Simulation summary

- AgAu4 (C2/m, monoclinic): HSE06 calculated energy band gap 0.00 eV